DFT results

When ZnGa8 (space group I4/mmm) is calculated with DFT-r2SCAN, the ρ is 6.60 g/cm³.

We ran r²SCAN+rVV10 on monoclinic C6H12N2S4 (space group C2/m) and found that its ρ is 1.54 g/cm³.